First-principles data

compound	system	method	remark	defect transition level (+1/0) above E_V of In0.5Ga0.5As [eV]
vacant oxygen site near the boundary between the Al2O3 overlayer and arsenic-terminated In0.5Ga0.5As(001)	5.2 Å into amorphous Al2O3 from interface 1, the upper As-terminated In0.5Ga0.5As(001) face against Al2O3, site bonded to 3 Al	TASK	one site in one model; a metastable level in HSE06; the same calculation in HSE06 missed its lab check	0.68